Simulation summary

tetragonal SrAuBi$_{2}$ (P4/nmm) | MACE-MPA-0 (machine-learned potential) (remark: without LO-TO splitting) | highest-frequency Γ mode without LO–TO splitting: 117 1/cm
L21 Co$_{2}$FeSi, indium on the iron site, 1-in-8 replacement | r2SCAN (remark: doubtful) | spin polarization near the Fermi level: 32.16 %
Mg3Y3CuZnAl (P-6), Lu substituting for Y, 1 in 9 | r2SCAN | electronic density of states near the Fermi level (within about 0.4 eV): 0.684 states/eV per atom
orthorhombic ordered ZnS$_{0.25}$Se$_{0.75}$ (Amm2), cadmium on the zinc site (next to 4 Se), 1-in-16 replacement | r2SCAN | calculated width of the largest electronic gap close to E$_{F}$: 1.812 eV | calculated energy gap between occupied and unoccupied states: 1.812 eV
hexagonal La$_{3}$Rh$_{2}$AgIn$_{3}$ (P$\bar{6}$2m) | PBEsol | electronic density of states near the Fermi level (within about 0.2 eV): 0.721 states/eV per atom
tetragonal Sc$_{5}$Co$_{4}$Cu(110) (P4/mmm), 6.5 Å thick layer | HISS (remark: doubtful: it includes the strain energy of another functional's geometry) | surface formation energy: 2.02 J m⁻²
monoclinic Sr$_{2}$ZrSnO$_{6}$(010) (P2$_{1}$/c), 11.5 Å thick layer | PBEsol | ionization potential: 6.00 eV
triclinic MgIn$_{7}$La$_{4}$Pt$_{2}$Li$_{2}$ (P1) | r2SCAN | volume: 24.2 Å^3/atom